DFT results

Formula, Space group, Case, Functional, Remark, Result
PdAgTl2Cl6, "Fm-3m, cubic", "Pb_Tl, substitution level 1/8", PBEsol+DMFT, -, long-time d-shell moment in the paramagnet (maximum over sites) 0.373 μ_B; max. instantaneous d moment 1.070 μ_B
Ge8Se3STe4, -, sheet, HSE12, doubtful: it includes the strain energy of another functional's geometry, mixing energy relative to isostructural Ge2SeTe and Ge2STe sheets -0.036 meV per atom
EuBi2O4Cl, "P4/mmm, tetragonal", -, HSE12, -, largest atomic spin magnetic moment 5.983 μ_B
LaCoGa6, P4/mmm, "neutral Ga vacancy (next to 2 Co and 3 Ga), 32-atom cell, from the pure elements", DFT-r2SCAN, -, E_f 1.61 eV
Mg2Zr2Zn, -, "film, in (001) orientation,, around 10 Å in thickness, indices relative to the ordered structure's axes", optB88-vdW, -, work function 3.08 eV
Fe2Si(11-20) surface, "P-3m1, trigonal", film 3.9 angstroms in thickness, SOGGA, -, magnetic moment 1.28 Bohr magnetons per atom
MgLa3Al2, "P-3m1, trigonal", -, DFT-PBEsol, -, cell volume per atom 27.3 Å3/atom
Fr2CrSe2, "Ibam, orthorhombic", "Fe_Cr, substitution level 1/6", DFT-PBEsol, -, DOS within ~0.4 eV of EF 0.558 states/eV per atom; spin polarisation near the Fermi level 59.64 %; total magnetic moment per cell 23.31 μ_B; largest atomic spin magnetic moment 3.443 μ_B